DFT results

- Al<sub>0.75</sub>Sc<sub>0.25</sub>N (wurtzite), La content 8.33% of cation sites, (0001) film at +2% biaxial strain, one quasi-random Al32Sc12La4N48 cell, single domain: r²SCAN+rVV10 (remark: not checked against measurements) piezoelectric stress constant e33 2.76 C/m2, piezoelectric stress constant e31 -0.61 C/m2, piezoelectric stress constant e15 -0.31 C/m2, effective piezoelectric stress coefficient e<sub>31</sub>,f of a clamped film -2.22 C/m2
- Lu- and Nb-codoped o-ZrO<sub>2</sub> (Pca2₁), Lu at 12.5% and Nb at 12.5% of the cation sublattice, stress-free, one quasi-random Zr24Lu4Nb4O64 cell, single domain, axis 1 the long one and 3 along the polarization as counted from fluorite: r2SCAN (remark: not checked against measurements) piezoelectric stress constant e33 -1.71 C/m2, piezoelectric stress constant e31 -2.65 C/m2, piezoelectric stress constant e32 -2.16 C/m2, piezoelectric stress constant e15 -0.41 C/m2, piezoelectric stress constant e24 0.80 C/m2
- Al<sub>0.67</sub>Sc<sub>0.33</sub>N (wurtzite), La content 8.33% of cation sites, (0001) film at +3% biaxial strain, one quasi-random Al28Sc16La4N48 cell, single domain: LDA (remark: not checked against measurements) piezoelectric stress constant e33 3.45 C/m2, piezoelectric stress constant e31 -0.76 C/m2, piezoelectric stress constant e15 -0.27 C/m2, effective piezoelectric stress coefficient e<sub>31</sub>,f of a clamped film -3.65 C/m2
- HfO<sub>2</sub>:Al (Pca2₁, 6.25% cation-site substitution, 1.56% of O sites vacant for charge balance), (111) film at +1% biaxial strain, one quasi-random Hf30Al2O63 cell, single domain, axis 1 the long one and 3 along the polarization as counted from fluorite: r2SCAN (remark: not checked against measurements) piezoelectric stress constant e33 -1.35 C/m2, piezoelectric stress constant e31 -2.67 C/m2, piezoelectric stress constant e32 -1.71 C/m2, piezoelectric stress constant e15 -0.53 C/m2, piezoelectric stress constant e24 0.76 C/m2
- Sc-substituted wurtzite GaN (16.7% of all cation sites) with substitution limited to every second c-plane cation layer, stress-free, Ga40Sc8N48 cell, single domain: r²SCAN+rVV10 (remark: not checked against measurements) piezoelectric stress constant e33 1.08 C/m2, piezoelectric stress constant e31 -0.45 C/m2, piezoelectric stress constant e15 -0.31 C/m2, effective piezoelectric stress coefficient e<sub>31</sub>,f of a clamped film -0.83 C/m2
- Hf<sub>0.5</sub>Zr<sub>0.5</sub>O<sub>2</sub> (Pca2₁) doped with Ce at 12.5% of the cation sublattice, stress-free, one quasi-random Hf14Zr14Ce4O64 cell, single domain, axis 1 the long one and 3 along the polarization as counted from fluorite: r²SCAN+rVV10 (remark: not checked against measurements) piezoelectric stress constant e33 -1.66 C/m2, piezoelectric stress constant e31 -1.47 C/m2, piezoelectric stress constant e32 -1.56 C/m2, piezoelectric stress constant e15 -0.17 C/m2, piezoelectric stress constant e24 0.68 C/m2
- HfO<sub>2</sub>:Al (Pca2₁, 18.8% cation-site substitution, 4.69% of O sites vacant for charge balance), stress-free, one quasi-random Hf26Al6O61 cell, single domain, axis 1 the long one and 3 along the polarization as counted from fluorite: r²SCAN+rVV10 (remark: not checked against measurements; the polar phase is strongly distorted) piezoelectric stress constant e33 -2.22 C/m2, piezoelectric stress constant e31 -1.82 C/m2, piezoelectric stress constant e32 -0.99 C/m2, piezoelectric stress constant e15 -0.17 C/m2, piezoelectric stress constant e24 0.72 C/m2
- Hf<sub>0.5</sub>Zr<sub>0.5</sub>O<sub>2</sub>:Ga (Pca2₁, 6.25% cation-site substitution, 1.56% of O sites vacant for charge balance), (111) film at -1% biaxial strain, one quasi-random Hf15Zr15Ga2O63 cell, single domain, axis 1 the long one and 3 along the polarization as counted from fluorite: r2SCAN (remark: not checked against measurements) piezoelectric stress constant e33 -1.56 C/m2, piezoelectric stress constant e31 -1.64 C/m2, piezoelectric stress constant e32 -1.96 C/m2, piezoelectric stress constant e15 -0.27 C/m2, piezoelectric stress constant e24 0.92 C/m2
- AlN (wurtzite), Sc content 33.3% of cation sites, (0001) film at 0% biaxial strain, one quasi-random Al32Sc16N48 cell, single domain: r²SCAN+rVV10 (remark: not checked against measurements) piezoelectric stress constant e33 2.52 C/m2, piezoelectric stress constant e31 -0.75 C/m2, piezoelectric stress constant e15 -0.24 C/m2, effective piezoelectric stress coefficient e<sub>31</sub>,f of a clamped film -2.38 C/m2
- HfO<sub>2</sub> (Pca2₁) doped with Ce at 3.12% of the cation sublattice, stress-free, one quasi-random Hf31CeO64 cell, single domain, axis 1 the long one and 3 along the polarization as counted from fluorite: HSE06 (remark: not checked against measurements) piezoelectric stress constant e33 -1.34 C/m2, piezoelectric stress constant e31 -1.85 C/m2, piezoelectric stress constant e32 -1.42 C/m2, piezoelectric stress constant e15 -0.29 C/m2, piezoelectric stress constant e24 0.54 C/m2
- wurtzite Zn<sub>0.67</sub>Mg<sub>0.33</sub>O:Li (4.17% of cation sites) with compensating O vacancies (2.08% of O sites), stress-free, one quasi-random Zn30Mg16Li2O47 cell, single domain: LDA (remark: not checked against measurements) piezoelectric stress constant e33 1.49 C/m2, piezoelectric stress constant e31 -0.64 C/m2, piezoelectric stress constant e15 -0.47 C/m2, effective piezoelectric stress coefficient e<sub>31</sub>,f of a clamped film -1.50 C/m2
- Al<sub>0.67</sub>Sc<sub>0.33</sub>N (wurtzite), Y content 8.33% of cation sites, (0001) film at +2% biaxial strain, one quasi-random Al28Sc16Y4N48 cell, single domain: r2SCAN (remark: not checked against measurements) piezoelectric stress constant e33 3.20 C/m2, piezoelectric stress constant e31 -0.70 C/m2, piezoelectric stress constant e15 -0.13 C/m2, effective piezoelectric stress coefficient e<sub>31</sub>,f of a clamped film -3.26 C/m2
- Gd- and Ta-codoped o-Hf<sub>0.5</sub>Zr<sub>0.5</sub>O<sub>2</sub> (Pca2₁), Gd at 12.5% and Ta at 12.5% of the cation sublattice, stress-free, one quasi-random Hf12Zr12Gd4Ta4O64 cell, single domain, axis 1 the long one and 3 along the polarization as counted from fluorite: PBEsol (remark: not checked against measurements) piezoelectric stress constant e33 -1.70 C/m2, piezoelectric stress constant e31 -1.88 C/m2, piezoelectric stress constant e32 -1.67 C/m2, piezoelectric stress constant e15 -0.28 C/m2, piezoelectric stress constant e24 0.78 C/m2
- Si- and Ce-codoped o-ZrO<sub>2</sub> (Pca2₁), Si at 6.25% and Ce at 6.25% of the cation sublattice, stress-free, one quasi-random Zr28Si2Ce2O64 cell, single domain, axis 1 the long one and 3 along the polarization as counted from fluorite: LDA (remark: not checked against measurements) piezoelectric stress constant e33 -2.06 C/m2, piezoelectric stress constant e31 -1.41 C/m2, piezoelectric stress constant e32 -1.86 C/m2, piezoelectric stress constant e15 -0.14 C/m2, piezoelectric stress constant e24 0.97 C/m2
- ZrO<sub>2</sub>:Ca (Pca2₁, 3.12% cation-site substitution, 1.56% of O sites vacant for charge balance), (001) film at +1% biaxial strain, one quasi-random Zr31CaO63 cell, single domain, axis 1 the long one and 3 along the polarization as counted from fluorite: LDA (remark: not checked against measurements) piezoelectric stress constant e33 -1.87 C/m2, piezoelectric stress constant e31 -1.30 C/m2, piezoelectric stress constant e32 -1.71 C/m2, piezoelectric stress constant e15 -0.24 C/m2, piezoelectric stress constant e24 0.67 C/m2
- wurtzite-structure GaN containing 12.5 at.% calcium and 12.5 at.% zirconium relative to total cations, stress-free, one quasi-random Ga36Ca6Zr6N48 cell, single domain: HSE06 (remark: not checked against measurements) piezoelectric stress constant e33 1.37 C/m2, piezoelectric stress constant e31 -0.46 C/m2, piezoelectric stress constant e15 -0.25 C/m2, effective piezoelectric stress coefficient e<sub>31</sub>,f of a clamped film -1.06 C/m2